First-principles data

According to ωB97M-V/SMD//B3LYP-D4, the aqueous cleavage of the Si-O bond of Si(OSiH3)F2-OSiH3 (a cluster model of SiO2) by OH⁻ (no further explicit waters, etchant at 1 mol/L, associative path) (remark: this method missed its lab check; with so few waters the separated reactants lie too high, so the etchant seems too reactive) has an electronic energy change on forming the reactant complex from the isolated reactants of -14.2 kJ mol⁻¹, an electronic energy change from the separated reactants to the first transition state (forming the Si-O bond) of 2.5 kJ mol⁻¹, an electronic energy of the adduct intermediate relative to the separated reactants of -163.4 kJ mol⁻¹, an electronic energy ΔEel of the second TS (H transfer with rupture of the Si–O bond) referenced to the infinitely separated reactants of -86.5 kJ mol⁻¹ and an electronic energy change from the isolated reactants to the product complex of -116.1 kJ mol⁻¹.